Simulation summary

the (1 1 0) BiCoTi surface (F-43m) (8.4-Å-thick slab) was studied in LAK, where its valence band maximum below the vacuum level equals 4.26 eV. Within vdW-DF-cx, the (100) surface of Al5P3As2 (Imm2) (7.9 Å film) is found to have a valence band maximum below the vacuum level of 5.69 eV. A sheet of Si4H (with F for the outermost H) was studied in HSE06@PBE, where its theoretical min. direct gap equals 2.202 eV. the (0 1 0) PtRu2 surface (Immm) (9.6-Å-thick slab) was studied in r2SCAN, where its density of states N(E) averaged over approximately E_F ± 0.2 eV equals 1.156 states/eV per atom. NaAgIn2S4 (C2) was studied in PBEsol, where its unit cell dimension a equals 8.517 Å, its unit cell dimension b equals 11.06 Å, its unit-cell parameter c equals 6.023 Å, its mass density equals 4.045 g cm⁻³, its mean nearest-neighbour distance equals 2.504 Å and its mean separation ⟨d⟩ between sodium and its 4 closest neighbors equals 2.689 Å. Within r2SCAN, a slab cut parallel to the (10-10) plane of AgGeTi (approximately 12 Å thick, indexed in the ordered unit cell, with Zn on the outermost Ag sites) is found to have a density of states N(E) averaged over approximately E_F ± 0.2 eV of 0.497 states/eV per atom, a spin polarization near the Fermi level of 43.94 % and a maximum local spin moment of 0.674 μB. Within PBEsol, the (10-10) wurtzite InN surface (P6_3mc) (12.3-Å-thick slab) is found to have an E_vac − E_CBM of 4.98 eV. In experiments on InN (P63mc), the electron affinity is 5.8 eV (approximate value). the (1 1 0) Ru2TaV surface (P4/mmm) (10.3-Å-thick slab) was studied in LDA, where its density of states N(E) averaged over approximately E_F ± 0.2 eV equals 1.059 states/eV per atom. Within PBE, a slab cut parallel to the (110) plane of FeRh (ca. 8 Å thick) is found to have a work function of 4.79 eV. A substitutional C impurity at the N site (C_N) in a sheet of BN (11.1% C substitution) was studied in PBE, where its geometric thickness (center to center of the outermost atoms) equals 0.000 Å, its average of the 3 shortest interatomic distances from the doping site equals 1.515 Å and its relative variation of the area per atom equals 1.758 %. Si4TaTi (C2) was studied in PBE, where its density of states N(E) averaged over approximately E_F ± 0.4 eV equals 0.400 states/eV per atom. Within PET-OMAD-S (machine-learned potential), the (1 0 0) S2Sc2Se surface (I-4m2) (5.7-Å-thick slab) is found to have a surface energy γ of 0.57 J/m^2. Within PET-OMat-S (machine-learned potential), Hg2In (I4/mmm) (remark: without LO-TO splitting) is found to have a highest Γ-point phonon frequency of 61 cm⁻¹. Within PBE, the (0 0 1) Al4Ni3 surface (C2/m) (4.6-Å-thick slab) is found to have a mean nearest-neighbour distance of 2.375 Å, a geometric slab thickness excluding atomic radii of 2.981 Å and a min. internuclear distance of 2.362 Å. B1 CZr was studied in PBEsol, where its E_form equals -0.93 eV per atom. As measured, it has a formation enthalpy of -184.6 kJ/mol (fcc, 298 K). Al3InP3As (Amm2) was studied in PBE, where its theoretical bandgap equals 0.96 eV. HfNbTiGeO8 (P222) was studied in PBEsol, where its mean separation ⟨d⟩ between germanium and its 4 closest neighbors equals 1.781 Å. Within PBEsol, the (10-10) surface of MgNi2O3 (P-3m1) (10.3 Å film) (remark: doubtful) is found to have a total magnetic moment per atom of 0.44 Bohr magnetons per atom. Within HSE06@PBE, the (11-20) CdS2Zn surface (R3m) (9.9-Å-thick slab) is found to have a theoretical bandgap of 2.87 eV. A neutral Ni vacancy in NiFe (R-3m) (32-atom cell, Ni-rich) was studied in PET-OMat-S (machine-learned potential), where its defect formation enthalpy ΔH_f equals 1.91 eV. the (0 0 1) HfOS surface (P2_13) (11.3-Å-thick slab) was studied in LDA, where its E_vac − E_CBM equals 3.44 eV. Within HSE06, a substitutional Bi impurity at the Te site (Bi_Te) in a sheet of Hf3S5Te (1 of 4 replaced) (remark: doubtful) is found to have a theoretical maximum bandgap in the neighbourhood of the Fermi energy of 0.453 eV. the (1 1 0) S2Sn surface (Pa-3) (4.5-Å-thick slab) was studied in optB88-vdW, where its E_vac − E_CBM equals 4.58 eV. In experiments on S2Sn (P-3m1), the electron affinity is 4.16 eV (single crystal, 300 K, slight surface contamination, possible band bending, XPS and IPES). the (1 1 0) Au2InLu surface (Fm-3m) (9.8-Å-thick slab) was studied in r2SCAN, where its density of states N(E) averaged over approximately E_F ± 0.2 eV equals 0.507 states/eV per atom.